* α-cristobalite SiO2(101) with single silanols (one OH per surface Si) at 4.9 per nm², reaction O-H* + ZrCp(NMe2)3 → O-Zr(C5H5)(NMe2)2* + HNMe2 (first ligand exchange), 1.63 nm² cell: RPBE//r2SCAN+rVV10 (remark: r2SCAN+rVV10 missed its lab check on barriers; a barrierless path may exist; a higher saddle may lie on the way; the saddle covers only a later part of the step) activation barrier (from the start of the path) 0.51 eV, transition-state energy (relative to the separated reactants) 0.62 eV, reverse barrier (from the adsorbed products) -0.13 eV, overall barrier (largest rise from any state to a later one, desorption included) 0.74 eV
* otherwise hydrogen-covered silicon (001)-(2×1) surface, reaction Cl* + H* → HCl(g) (recombinative desorption) with one atom from each of two neighbouring top atoms that aren't dimerised (SiH-Cl and SiH-H), 2.36 nm² cell: RPBE//r2SCAN+rVV10 (remark: r2SCAN+rVV10 missed its lab check on barriers; a lower path may exist) activation barrier 2.00 eV, reverse barrier (from the adsorbed products) 1.51 eV